{"compound": "Cu-substituted (112)[1-10] STGB (Mo site) of C11b MoSi2", "system": "solute coverage 1.22 atoms/nm²", "method": "RPBE", "remark": "not checked against measurements", "segregation energy from the same sort of site in bulk MoSi2 (negative if bound) (most stable site) [eV]": -0.49}